Calculations on a C atom (bonded to 3 H and Si; one of 3 alike) of intact adsorbed SiMe3Cl on pristine ruthenium (0001) substrate (coverage 0.99 per nm²) with r²SCAN+rVV10 (remark: at best metastable, as a reacted form is lower) yield a shortest bond length C-H of 1.09 Å, a longest bond length C-H of 1.10 Å, a bond length C-Si of 1.85 Å and a height above the adsorbate-free surface's top heavy atom of 3.5 Å.
Calculations on the reaction ZnEt2 → ZnEt* + Et* (ZnEt2 = diethylzinc) at a full inhibitor layer of (dimethylamino)trimethylsilane (bound by SiMe3(NMe2) → SiC5H14N* + ½ H2; 2.0 per nm²), less one molecule per cell, on clean (110) surface of molybdenum (1.54 nm² cell) with rev-vdW-DF2//r²SCAN+rVV10 (remark: not checked against measurements; from a constrained structure, not a true saddle) yield a transition-state energy (relative to the separated reactants) of -1.83 eV and a shift of the transition-state energy by the inhibitor (inhibited less uninhibited surface, each at its best site) of -0.17 eV.
Calculations on HfCl4 adsorbed on bare Ge(111), with adatoms and rest atoms (2×2) (coverage 0.60 per nm², intact) with r²SCAN+rVV10 yield a net Bader charge on the adsorbate of -0.21 e and a vacuum level shift on adsorption of 0.73 eV.
With rev-vdW-DF2, we obtain for the H-transfer step from adsorbed CHCH2CHC to the Rh(211) surface, CHCH2CHC* → CCH2CHC* + H* (remark: this method missed its lab check) an activation barrier from the adsorbed reactant of 0.47 eV.
Calculations on a Hf atom (in C13H17HfO; bonded to O and 10 C, and to O of the surface) of the adsorbed product of the step O-H* + Hf(MeCp)2Me(OMe) → O-Hf(MeCp)2(OMe)* + CH4 on (101)-oriented α-cristobalite SiO2 with a single-silanol surface concentration of 4.9 × 10¹⁴ cm⁻² (coverage 0.61 per nm²) with r²SCAN+rVV10 (remark: the product may have lower forms) yield a bond length Hf-O of 2.04 Å, a shortest bond length Hf-C of 2.49 Å, a longest bond length Hf-C of 2.60 Å, a bond length Hf-O (to the surface) of 1.99 Å and a height above the adsorbate-free surface's top heavy atom of 2.0 Å.
Calculations on an O atom (bonded to 3 In; 3.75 Å from the defect) at interstitial H (charge -1; as a hydroxyl; nearest metals Zn at 2.4 Å, In at 2.7 Å, In at 2.8 Å, Zn at 2.9 Å and In at 2.9 Å) in amorphous InGaZnO4 of low density (4.75 g/cm³) with HSE06 on r²SCAN geometries (remark: such values missed their lab check; a learned potential made the glass; metals trap two of the electrons, and in HSE06 such forms are almost never as stable as charge +1; includes a lasting rearrangement of the glass) yield a quadrupole coupling C_Q of ¹⁷O of 5.40 MHz.
With PBEsol ΔSCF on r²SCAN+rVV10 geometries, we obtain for a C atom (bonded to 4 F) of intact adsorbed CF4 on bare α-Al2O3(0001) (coverage 0.73 per nm²) (remark: its lab check passed, but had no case like this; less sure, as electrons probably drifted into a level that the hole pulls down) a core-level C 1s binding energy (from the vacuum level of the adsorbate-free surface, calibrated to one measured line) of 301.07 eV.
With DFT (PBEsol), we obtain for ZnO (wurtzite), Sr content 16.7% of cation sites (stress-free, one quasi-random Zn40Sr8O48 cell, single domain) (remark: not checked against measurements) a piezoelectric constant e33 of 1.29 C/m², a piezoelectric constant e31 of -0.63 C/m², a piezoelectric constant e15 of -0.47 C/m² and a piezoelectric constant e31,f of a clamped film of -1.40 C/m².